Simulation summary

1. TlSe [Fm-3m], (110) surface: DFT (PBE) γ_surf 0.22 J m-2
2. CsCl-type ZrPd(110) slab: r²SCAN+rVV10 γ_surf 1.70 J m-2